Calculated properties

* MoSeTe, 2D slab: PBE+D3(BJ) a 3.392 Å, mean nearest-neighbour (NN) spacing 2.600 Å, thickness excluding van der Waals radii 3.498 Å
* WVSeSTe2 (space group P3m1), 2 + 2 superlattice: LDA cell volume per atom 21 A^3/atom